DFT results

Compound	Case	Functional	Remark	Solution energy (taking up corundum and HF and giving off monoclinic HfO2 and H2O) [eV per Al]
freestanding (101)-oriented tetragonal HfO$_{2}$ (P42/nmc) thin film with a thickness of 6 cation layers	indexed on a 3.6 × 3.6 × 5.2 Å cell, bare, doped with 1 Al for Hf and 1 F for O per 45 Å² cell, dopants in the middle layers	one-shot HSE06 on r²SCAN+rVV10 orbitals and geometries	not checked against measurements; the doped film is only metastable	0.201